molybdenum mononitride, film, in (11-20) orientation,, thickness ≈ 9 Å, W substituted for the outermost Mo; PBE; nearest-neighbor distance averaged over all atoms 2.122 Å; vertical distance between the top and bottom atoms 7.079 Å; distance from a substituted site to the nearest host atom in the film 2.069 Å
Pb2Ag5O6 (No. 162), neutral O monovacancy, supercell of 26 atoms; PBE; DOS within ~0.4 eV of EF 0.176 states/eV per atom
MoW3Se8 (No. 187), I at the Se position (site 2 of 4), 1/32 substitution; rVV10; substitutional energy 1.63 eV
W2Ta2CN3 (No. 44); r2SCAN; heat of formation -0.75 eV atom⁻¹
ZnHgMgTe3 (100) (No. 44), 8.9 Å slab; PBEsol; nearest-neighbor distance averaged over all atoms 2.683 Å; film thickness t from the outermost nuclear positions 7.372 Å; shortest nearest-neighbor distance 2.592 Å
hcp aluminum (10-10) (No. 194), 9.8 Å slab; revPBE+D3(BJ); workfunction 3.95 eV; vs expt.: Al (fcc, Fm-3m): work function 4.08 eV
barium iron niobate (No. 123), N at the O position (next to 2 Nb), 16.7% N-doped; r2SCAN; DOS within ~0.4 eV of EF 0.218 states/eV per atom; spin polarisation of the electronic states near the Fermi level 31.23 %; total spin moment ms of the cell 4.07 Bohr magnetons; maximum local spin moment 3.574 Bohr magnetons
rutile-type vanadium(II) fluoride (001), 4.9 Å slab; LDA+U; ionization potential (IP) 2.88 eV
Ti3Hf2N5 (No. 139), C at the N position (next to 1 Hf and 5 Ti), 1/25 substitution; r2SCAN; unit-cell edge length a 3.099 Å; unit-cell parameter c 21.86 Å; average distance from the dopant site to its 6 nearest neighbors 2.132 Å; volume change per atom 0.292 %
PtAg3 (Pm-3m), (111) surface, 4.6 Å film; PW91 (remark: doubtful: it includes the strain energy of another functional's geometry); surface energy per unit area 0.90 J m⁻²
wurtzite silicon carbide; HSE06@PBE; theoretical energy gap 3.22 eV; vs expt.: band gap 3.3 eV (2H, 298 K, indirect, approximate)
Sn2SiGeO8 (P1); LDA (remark: doubtful); orientationally averaged effective hole mass (harmonic average) 4.493 m_e
ZrNbCN (P4/mmm), neutral C vacancy, 32-atom cell; r2SCAN; DOS within ~0.4 eV of EF 0.361 states/eV per atom
InGaSb2 (C222); LDA; theoretical energy gap 0.00 eV; vs expt.: Ga0.5In0.5Sb (alloy, F-43m): band gap 0.34 eV
Ge2As2Te5 (No. 164), B at the Ge position, 1/8 substitution; rev-vdW-DF2 (remark: doubtful: the moment doesn't fit the electron count, so bands are partly filled on this k-mesh); theoretical energy gap between occupied and unoccupied states 0.000 eV
rock-salt BaTe (Fm-3m), (110) surface, 4.9 Å film; PBE (remark: doubtful: it includes the strain energy of another functional's geometry); surface energy per unit area 0.47 J m⁻²